Calculated properties

Mo3Cu (P2/m) was studied in EAM (force field), where its polycrystalline shear modulus in the Voigt-Reuss-Hill approximation equals 92.21 GPa, its VRH Young's modulus equals 235.5 GPa, its Hill-averaged Poisson ratio equals 0.277, its aggregate compressional wave velocity VP equals 5.588 km s⁻¹, its polycrystalline transverse sound velocity equals 3.104 km s⁻¹ and its Debye temperature (elastic) equals 415.1 K.
Within WC, BaAlIn3 (I4mm) is found to have a density of states N(E) averaged over approximately EF ± 0.2 eV of 0.261 states/eV per atom.
Within r²SCAN+D3(BJ), NSbSe (P2_1/c) (remark: doubtful: it relaxed to a cell whose proportions differ from the given one's by over 8%) is found to have a ΔHf of -0.1 eV/atom.
Within r2SCAN meta-GGA, Hg2SnSiSb4 (I-4) is found to have a cell volume per atom of 33 Å3/atom.
Within r2SCAN meta-GGA, Au2ZrAl (P4/mmm) (remark: doubtful) is found to have a density of states N(E) averaged over approximately EF ± 0.2 eV of 0.610 states/eV per atom and a ⟨vF⟩ of 5.939 10⁵ m/s.
barium hexafluorostannate (BaSnF6) (R-3m) was studied in DFT-LDA, where its ΔHf equals -3.3 eV/atom.
Ca2MgSTe2 (Immm) was studied in SevenNet-0 (machine-learned potential) (remark: without LO-TO splitting), where its maximum zone-center phonon frequency (no LO-TO splitting) equals 240 cm-1.
Within HSE06 hybrid DFT, KScSSe (P3m1) is found to have a ΔHf of -1.8 eV/atom.